Simulation summary

rev-vdW-DF2 run on H-covered Si(001)-2×1, band of the Ge-H stretch of GeH2 bonded to two Si (4 modes per cell) at the reacting site before the step H* + H* → H2(g) (with one atom from each of two neighbouring top atoms that aren't dimerised (GeH-H and GeH-H); each site atom also has an outer H), 2.4 nm² cell (remark: not checked against measurements) finished: absolute IR intensity A per cell (E-field perpendicular to the surface) = 36 km/mol
rev-vdW-DF2 run on Q³ α-cristobalite SiO2(101) surface (4.9 SiOH nm⁻²), band of the bend of OH bonded to Si (the lower in wavenumber of 2 such; one mode per cell) at the reacting site after the step O-HfCl3* + H2O → O-HfCl2(OH)* + HCl (earlier: HfCl4 binds at O-H and loses Cl as HCl), cell covering 1.6 square nanometres (remark: not checked against measurements; the product may have lower forms; less sure, as it couples to atoms that were held) finished: absolute IR intensity A per cell (E-field perpendicular to the surface) = 34 km/mol
r2SCAN+rVV10 run on bare (0001) surface of β-Si3N4, band of the antisymmetric deformation of CH3 bonded to N (mixed with the scissor of CH2 bonded to C and N; antisymmetric deformation of CH3 bonded to C; the higher in wavenumber of 2 such; 7 modes per cell) at the reacting site after the step Hf(NEtMe)4 → Hf(NEtMe)3* + NEtMe*, cell covering 1.5 square nanometres (remark: not checked against measurements; the product may have lower forms) finished: absolute IR intensity A per cell (E-field perpendicular to the surface) = 24 km/mol